DFT (r2SCAN) predicts that ordered IrGa0.5Al1.5 (space group Pmc2_1) has a reflectance (450 nm) of 41 %, a reflectance (550 nm) of 43 %, a reflectance (633 nm) of 44 % and a reflectance (650 nm) of 43 %.